First-principles data

Task: estimate the r²SCAN result for monoclinic EuLiO4Si (space group P21/c).
Answer: formation enthalpy -3.00 eV per atom

Task: estimate the r²SCAN result for orthorhombic CaMgZn (space group Pnma).
Answer: formation enthalpy -0.21 eV per atom

Q: What does r²SCAN give for Pd2PtAu3 (space group P-1)?
A: The formation enthalpy is -0.06 eV per atom.

Task: estimate the r²SCAN result for rhombohedral GePd3Sc4 (space group R-3m).
Answer: formation enthalpy -0.88 eV per atom

Task: estimate the r²SCAN result for tetragonal FePt2Rh (space group I4/mmm).
Answer: formation enthalpy -0.23 eV per atom

Task: estimate the r²SCAN result for rhombohedral Ag3Al4 (space group R-3m).
Answer: formation enthalpy -0.02 eV per atom

Q: What does r²SCAN give for monoclinic CaF5Sb (space group C2/c)?
A: The formation enthalpy is -3.07 eV per atom.

Q: What does r²SCAN give for Sr3Pd3Ga8 (space group Immm)?
A: The formation enthalpy is -0.62 eV per atom.

Task: estimate the r2SCAN+rVV10 result for monoclinic AuSeTe2 (space group C2/m).
Answer: formation enthalpy 0.00 eV per atom

Task: estimate the r²SCAN result for tetragonal Ag2CaZn2 (space group I4/mmm).
Answer: formation enthalpy -0.20 eV per atom

Task: estimate the r2SCAN+U+rVV10 result for cubic Cl8FeTl5 (space group F-43m).
Answer: formation enthalpy -1.07 eV per atom

Q: What does r²SCAN give for monoclinic InPt6Rh (space group C2/m)?
A: The formation enthalpy is -0.18 eV per atom.